Q: What does r2SCAN+rVV10 give for a (001)-oriented surface of Mg₂CdZn₂Se₅ (#119) (remark: may be polar)?
A: The E_surf is 1.8 J m-2.

Q: What does DFT-HSE06 give for Sr₇CdTi₆Ir₂O₂₄ (#3)?
A: The enthalpy of formation is -2.8 eV/atom.

Task: estimate the r2SCAN+rVV10 result for MgCd₂Se₃ (#9).
Answer: B0 53 GPa

Q: What does DFT-r2SCAN give for the (110) surface of HfW2 (I4/mmm)?
A: The E_surf is 2.6 J m-2.

Task: estimate the GLLB-SC result for Mg₂CdTe₃ (#9).
Answer: computed offset of the lowest direct bandgap above the fundamental bandgap with the GLLB-SC functional 0.00 eV

Task: estimate the DFT-HSE06 result for CaNb2O4 (Pbcm).
Answer: computed electronic band gap 2.1 eV

Q: What does r2SCAN+rVV10 give for a (101)-oriented surface of ZnIn₂SnAs₄ (#121)?
A: The E_surf is 0.8 J m-2.

Task: estimate the r2SCAN+D4 result for Bi4GeSe7 (P-3m1).
Answer: mass per unit volume 7.17 g/cm3 and energy above the lowest-energy combination of other phases 17 meV atom⁻¹

Q: What does DFT-r2SCAN give for Sc₄O₅ (#87)?
A: The elongation of the equilibrium crystal habit is 1, the flatness of the equilibrium crystal shape is 1.03, the fractional area of the dominant set of symmetry-equivalent faces on the Wulff polyhedron is 39 %, the area-weighted mean surface energy from the Wulff construction is 1.211 J m-2, the formation energy ΔEf for a 5 nm crystallite is -3.367 eV/atom and the ECS sphericity is 0.91.

Task: estimate the DFT-r2SCAN result for Sc₂Ni₈Al₂H (#5) (spin-restricted).
Answer: mass per unit volume 6.43 g/cm3, E_coh 4.66 eV/atom and density of states at the Fermi energy 0.526 per eV per atom

Task: estimate the r2SCAN+rVV10 result for Sc2O (R-3m).
Answer: mass per unit volume 3.80 g/cm3, E_coh 5.85 eV/atom and density of states at the Fermi energy 0.789 per eV per atom

Q: What does DFT-r2SCAN give for Y₅Sb₄Se (#71)?
A: The B0 is 67 GPa.

Task: estimate the DD-r2SCANH with spin-orbit coupling result for Ge8Si15CS48 (P1).
Answer: computed electronic band gap 3.3 eV

Task: estimate the DFT-PBEsol result for Mo₃Al₂Si₄ (#5).
Answer: enthalpy of formation -0.5 eV/atom

Task: estimate the DFT-r2SCAN result for MoCoGe (#62).
Answer: B0 225 GPa

Q: What does DFT-r2SCAN give for a (111)-oriented surface of NaAu₄Cd₂ (#139)?
A: The E_surf is 0.8 J m-2.

Q: What does DFT-r2SCAN give for a (001)-oriented surface of Ca₄MgO₅ (#79)?
A: The E_surf is 0.8 J m-2.

Task: estimate the DFT-r2SCAN result for the Bᵢ defect in Sc₄In₂O₉ (#165) (remark: may include the filling of a band, with the framework broken).
Answer: interstitial boron binding energy -4.04 eV

Q: What does DFT-r2SCAN give for the (021) surface of V2Ru3Si (Cmmm)?
A: The work function is 4.3 eV.

Q: What does r2SCAN, for its lowest face give for TaMn₂B₄ (#71)?
A: The surface formation energy per unit area is 2.19 J m-2 and the work function is 3.40 eV.

Q: What does r2SCAN+rVV10 give for interstitial Cd in HgCd4S5 (R3m)?
A: The Cd-induced change in net cell magnetic moment (one atom added) is 0.00 Bohr magnetons.

Task: estimate the DFT-r2SCAN result for a (001)-oriented surface of Sc₅SiTe₅ (#12).
Answer: E_surf 0.5 J m-2

Task: estimate the DFT-r2SCAN result for the (11-20) surface of Sr4SnO6 (R-3c).
Answer: E_surf 0.9 J m-2

Task: estimate the DFT-HSE06 result for K₂SiP₂ (#72) (remark: another defect is cheaper).
Answer: minimum site-exchange energy of two unlike atoms 4.51 eV